| crystal | symmetry | functional | plasma energy ħω_p [eV] | root mean square (RMS) electron velocity on the Fermi surface [×10⁵ m/s] | interconnect figure of merit ρλ [×10⁻¹⁶ Ω m²] | ħω_p,min [eV] | ωp,max [eV] | ρ × λ (best axis) [×10⁻¹⁶ Ω m²] |
|---|---|---|---|---|---|---|---|---|
| Li3Mg4Cu | P4/mmm | r2SCAN | 6.81 | 9.79 | 10.8 | 6.46 | 6.98 | 9.83 |
| tetragonal Hf2RhAu | #123 | r2SCAN | 5.70 | 5.50 | 8.53 | 3.89 | 6.42 | 6.83 |